Computed values

Formula	Symmetry	System	Functional	τ_true(γ = 1.4%) [GPa]	τ_true(γ = 3.5%) [GPa]	τ_true(γ = 7%) [GPa]	τ_true(γ = 10.5%) [GPa]	τ_true(γ = 12.2%) [GPa]	τ_true(γ = 14%) [GPa]
aluminum nitride (AlN)	No. 186	ordered substitutional alloy with Y occupying 1/2 of the Al sites, wurtzite structure, neutral AlYN2 cell of symmetry P3m1, Y fills whole (0001) planes, in shear on (10-10) along [-12-10], other stresses relaxed	DFT (r2SCAN)	0.75	1.85	3.45	4.66	5.07	5.36